DFT results

DFT (PBEsol) predicts that lithium niobate-type TiFeO3 (+2.25% isotropic strain within the (0001) plane) has an ε⊥ (normal to the (0001) plane) of -2.320 %.
DFT (PBEsol) gives Zn4Te3S in Cm, #8 (+3% uniaxial deformation along [010], cell otherwise fixed) a nearest-neighbor distance averaged over all atoms of 2.500 angstrom, a minimum distance from S to its nearest neighbors of 2.377 angstrom and a longest S bond length in the first coordination shell of 2.492 angstrom.